When VO(PO4) (P4/n) is calculated with r2SCAN+rVV10, the phonon free energy Fph(50 K) is 94 meV atom⁻¹, the phonon free energy Fph(100 K) is 93 meV atom⁻¹, the phonon free energy Fph(200 K) is 86 meV atom⁻¹, the phonon free energy Fph(298 K) is 74 meV atom⁻¹, the phonon free energy Fph(600 K) is 5 meV atom⁻¹ and the phonon free energy Fph(1000 K) is -138 meV atom⁻¹.
We ran r2SCAN on Ni3Sn4 (R-3m) and found that its phonon free energy Fph(50 K) is 26 meV atom⁻¹, its phonon free energy Fph(100 K) is 22 meV atom⁻¹, its phonon free energy Fph(200 K) is 1 meV atom⁻¹, its phonon free energy Fph(298 K) is -32 meV atom⁻¹, its phonon free energy Fph(600 K) is -175 meV atom⁻¹ and its phonon free energy Fph(1000 K) is -425 meV atom⁻¹.
We ran r2SCAN+rVV10 on CsBaPS4 (Pnma) and found that its phonon free energy Fph(50 K) is 38 meV atom⁻¹, its phonon free energy Fph(100 K) is 32 meV atom⁻¹, its phonon free energy Fph(200 K) is 11 meV atom⁻¹, its phonon free energy Fph(298 K) is -21 meV atom⁻¹, its phonon free energy Fph(600 K) is -158 meV atom⁻¹ and its phonon free energy Fph(1000 K) is -399 meV atom⁻¹.
When Li6ZnO4 (P42/nmc) is calculated with r2SCAN, the phonon free energy Fph(50 K) is 76 meV atom⁻¹, the phonon free energy Fph(100 K) is 76 meV atom⁻¹, the phonon free energy Fph(200 K) is 71 meV atom⁻¹, the phonon free energy Fph(298 K) is 59 meV atom⁻¹, the phonon free energy Fph(600 K) is -10 meV atom⁻¹ and the phonon free energy Fph(1000 K) is -156 meV atom⁻¹.
We ran r2SCAN on Hf3O3N2 (Cmcm) and found that its phonon free energy Fph(50 K) is 68 meV atom⁻¹, its phonon free energy Fph(100 K) is 66 meV atom⁻¹, its phonon free energy Fph(200 K) is 57 meV atom⁻¹, its phonon free energy Fph(298 K) is 40 meV atom⁻¹, its phonon free energy Fph(600 K) is -47 meV atom⁻¹ and its phonon free energy Fph(1000 K) is -218 meV atom⁻¹.
We ran r2SCAN on Tb2GeB2O8 (Pbcn) and found that its phonon free energy Fph(50 K) is 92 meV atom⁻¹, its phonon free energy Fph(100 K) is 91 meV atom⁻¹, its phonon free energy Fph(200 K) is 84 meV atom⁻¹, its phonon free energy Fph(298 K) is 71 meV atom⁻¹, its phonon free energy Fph(600 K) is 1 meV atom⁻¹ and its phonon free energy Fph(1000 K) is -143 meV atom⁻¹.
When CsDyCdSe3 (Cmcm) is calculated with r2SCAN+rVV10, the phonon free energy Fph(50 K) is 19 meV atom⁻¹, the phonon free energy Fph(100 K) is 12 meV atom⁻¹, the phonon free energy Fph(200 K) is -17 meV atom⁻¹, the phonon free energy Fph(298 K) is -58 meV atom⁻¹, the phonon free energy Fph(600 K) is -227 meV atom⁻¹ and the phonon free energy Fph(1000 K) is -510 meV atom⁻¹.
We ran r2SCAN on Sr2BN2Cl (Pnma) and found that its phonon free energy Fph(50 K) is 67 meV atom⁻¹, its phonon free energy Fph(100 K) is 64 meV atom⁻¹, its phonon free energy Fph(200 K) is 49 meV atom⁻¹, its phonon free energy Fph(298 K) is 27 meV atom⁻¹, its phonon free energy Fph(600 K) is -81 meV atom⁻¹ and its phonon free energy Fph(1000 K) is -277 meV atom⁻¹.
We ran r2SCAN on Cr4Al13Si4 (F-43m) and found that its phonon free energy Fph(50 K) is 50 meV atom⁻¹, its phonon free energy Fph(100 K) is 49 meV atom⁻¹, its phonon free energy Fph(200 K) is 39 meV atom⁻¹, its phonon free energy Fph(298 K) is 21 meV atom⁻¹, its phonon free energy Fph(600 K) is -76 meV atom⁻¹ and its phonon free energy Fph(1000 K) is -262 meV atom⁻¹.
When Nb5Ga4 (P63/mcm) is calculated with r2SCAN, the phonon free energy Fph(50 K) is 33 meV atom⁻¹, the phonon free energy Fph(100 K) is 31 meV atom⁻¹, the phonon free energy Fph(200 K) is 14 meV atom⁻¹, the phonon free energy Fph(298 K) is -13 meV atom⁻¹, the phonon free energy Fph(600 K) is -139 meV atom⁻¹ and the phonon free energy Fph(1000 K) is -365 meV atom⁻¹.
When VRh3 (Pm-3m) is calculated with r2SCAN, the phonon free energy Fph(50 K) is 33 meV atom⁻¹, the phonon free energy Fph(100 K) is 30 meV atom⁻¹, the phonon free energy Fph(200 K) is 14 meV atom⁻¹, the phonon free energy Fph(298 K) is -12 meV atom⁻¹, the phonon free energy Fph(600 K) is -137 meV atom⁻¹ and the phonon free energy Fph(1000 K) is -362 meV atom⁻¹.
We ran r2SCAN on Sr2Fe2OS2F2 (I4/mmm) and found that its phonon free energy Fph(50 K) is 39 meV atom⁻¹, its phonon free energy Fph(100 K) is 36 meV atom⁻¹, its phonon free energy Fph(200 K) is 21 meV atom⁻¹, its phonon free energy Fph(298 K) is -5 meV atom⁻¹, its phonon free energy Fph(600 K) is -125 meV atom⁻¹ and its phonon free energy Fph(1000 K) is -342 meV atom⁻¹.
We ran r2SCAN on half-Heusler ZrNiSn (F-43m) and found that its phonon free energy Fph(50 K) is 32 meV atom⁻¹, its phonon free energy Fph(100 K) is 29 meV atom⁻¹, its phonon free energy Fph(200 K) is 13 meV atom⁻¹, its phonon free energy Fph(298 K) is -15 meV atom⁻¹, its phonon free energy Fph(600 K) is -142 meV atom⁻¹ and its phonon free energy Fph(1000 K) is -369 meV atom⁻¹.
We ran r2SCAN+rVV10 on NaSnN (P63mc) and found that its phonon free energy Fph(50 K) is 48 meV atom⁻¹, its phonon free energy Fph(100 K) is 45 meV atom⁻¹, its phonon free energy Fph(200 K) is 32 meV atom⁻¹, its phonon free energy Fph(298 K) is 9 meV atom⁻¹, its phonon free energy Fph(600 K) is -100 meV atom⁻¹ and its phonon free energy Fph(1000 K) is -302 meV atom⁻¹.
We ran r2SCAN on V8C7 (P4332) and found that its phonon free energy Fph(50 K) is 84 meV atom⁻¹, its phonon free energy Fph(100 K) is 84 meV atom⁻¹, its phonon free energy Fph(200 K) is 79 meV atom⁻¹, its phonon free energy Fph(298 K) is 69 meV atom⁻¹, its phonon free energy Fph(600 K) is 4 meV atom⁻¹ and its phonon free energy Fph(1000 K) is -134 meV atom⁻¹.
We ran r2SCAN on ScFeC2 (P4/nmm) and found that its phonon free energy Fph(50 K) is 76 meV atom⁻¹, its phonon free energy Fph(100 K) is 75 meV atom⁻¹, its phonon free energy Fph(200 K) is 68 meV atom⁻¹, its phonon free energy Fph(298 K) is 54 meV atom⁻¹, its phonon free energy Fph(600 K) is -23 meV atom⁻¹ and its phonon free energy Fph(1000 K) is -180 meV atom⁻¹.